crystal; space group; measured; theory; E_f [eV per atom]
antifluorite Rb2O; Fm-3m; formation enthalpy = -339 kJ/mol (298 K); DFT (PBE); -0.90